First-principles data

Task: estimate the rev-vdW-DF2 result for BH2OC(CH3)(CHC(CH3)(O)) adsorbed on Ir(100) (remark: a bond is so stretched that an adsorbate may be little more than its pieces; a lower, chelated state may have been missed; some starts fell apart, so it may be short-lived).
Answer: shortest bond from adsorbate B to surface Ir 2.22 Å, shortest bond from adsorbate H to surface Ir 1.67 Å, shortest bond from adsorbate O to surface Ir 2.01 Å, shortest bond from adsorbate C to surface Ir 2.10 Å, B-H bond length within the adsorbate 1.20 Å and B-O bond length within the adsorbate 1.46 Å